r2SCAN+rVV10 gives SnMgBaSb2 (Cmc21, no. 36) a rms displacement at 298 K (Sn, a) of 0.124 Å, a rms displacement at 298 K (Sn, b) of 0.123 Å, a rms displacement at 298 K (Sn, c) of 0.119 Å, a rms displacement at 298 K (Sb, a) of 0.108 Å, a rms displacement at 298 K (Sb, b) of 0.106 Å and a rms displacement at 298 K (Sb, c) of 0.129 Å.